Simulation summary

| Crystal | Symmetry | Case | Method | Remark | Result |
|---|---|---|---|---|---|
| RbNa2CuO2 | #58 | - | HSE06 hybrid DFT | - | computed minimum direct band gap 3.243 eV |
| Au4SnSiBi4 | #6 | +1.5% biaxial strain in the (001) plane, other dimensions held | DFT (PBEsol) | without LO-TO splitting | maximum zone-center phonon frequency (no LO-TO splitting) 303 1/cm |
| LaGa3O6 | Pc | - | DFT (PBEsol) | - | harmonic average of the effective mass of holes over crystal directions 2.466 m_e; GH 61.95 GPa; VRH-averaged elastic modulus E 165.5 GPa; maximum phonon frequency at Γ (simulation cell) 691.9 1/cm; energy relative to the composition-weighted average of La2O3 and Ga2O3 in their Pbcn forms 31.38 meV/atom; polycrystalline Poisson's ratio ν (Hill average) 0.336 |
| P | #166 | at 2 GPa | DFT-LDA | - | wavenumber of the lowest-lying optical phonon at the Brillouin zone centre (negative if imaginary) 66.12 1/cm |
| HfTa2Mo | #123 | - | N12 | - | density of states within about 0.2 eV of the Fermi energy 1.293 states/eV per atom; ⟨vF⟩ 4.003 10⁵ m/s; GH 23.13 GPa; VRH-averaged elastic modulus E 66.57 GPa; elastic stiffness coefficient c11 316.7 GPa; elastic stiffness coefficient c12 106.4 GPa |
| BaSc2Te4 | #66 | - | DFT-LDA | - | harmonic average of the effective mass of holes over crystal directions 1.062 m_e |
| Sc2Co3Ga | R-3m | - | HSE03 | - | density of states within about 0.2 eV of the Fermi energy 0.549 states/eV per atom |
| InGaAsSb | #25 | -4.5% uniaxial strain along [100], other dimensions held | DFT (PBEsol) | - | wavenumber of the lowest-lying optical phonon at the Brillouin zone centre (negative if imaginary) 22.33 1/cm |
| Cs3ClBr2 | P-3m1 | - | MACE-MPA-0 (machine-learned potential) | - | GH 4.85 GPa; VRH-averaged elastic modulus E 12.73 GPa; elastic stiffness coefficient c11 17.66 GPa; elastic stiffness coefficient c12 7.37 GPa; elastic stiffness coefficient c13 9.05 GPa; elastic stiffness coefficient c33 15.13 GPa |
| Mg2CdZnS4 | #8 | - | r²SCAN+D3(BJ)-ATM | - | relative permittivity εr (electronic contribution, averaged over directions) 4.520; directionally averaged long-wavelength refractive index 2.126 |
| LiYI4 | #12 | - | HSE06+D3 | - | computed minimum direct band gap 3.236 eV |
| Mg2PdH4 | I4/mmm | - | HSE06 hybrid DFT | - | density of states within about 0.2 eV of the Fermi energy 0.073 states/eV per atom |